TPSS predicts that monoclinic ordered Sn0.25Si0.75 (Cm) (remark: doubtful: it includes the strain energy of another functional's geometry) has a ΔH_f of 0.12 eV per atom.
r2SCAN+D3(BJ) predicts that trigonal SnPtSSe3 (P3m1) has a ΔH_f of -0.47 eV per atom.
BEEF-vdW gives orthorhombic Y3TaSe7 (Cmcm) a ΔH_f of -1.37 eV per atom.
PBEsol+SOC gives hexagonal BaAu2 (P6/mmm) a ΔH_f of -0.66 eV per atom.
DFT (PBEsol) gives Ti3Ge4Si2 (C222) a ΔH_f of -0.55 eV per atom.
PET-OMAD-S (machine-learned potential) predicts that Hf2TiC3 (I4/mmm) has a ΔH_f of -0.94 eV per atom.
SCAN predicts that rhombohedral AuSiAs (R3m) (remark: doubtful: it includes the strain energy of another functional's geometry) has a ΔH_f of -0.12 eV per atom.
HSE06 hybrid DFT gives hexagonal NbTe (niobium monotelluride) (P6_3/mmc) a ΔH_f of -0.23 eV per atom.